Calculated properties

| Compound | Symmetry | Method | Tc for a Coulomb pseudopotential of 0.10 with 4f moments neglected [K] | Tc for a Coulomb pseudopotential of 0.16 with 4f moments neglected [K] |
|---|---|---|---|---|
| PrPdCd | P-62m, no. 189 | r2SCAN | 1.3 | 0.40 |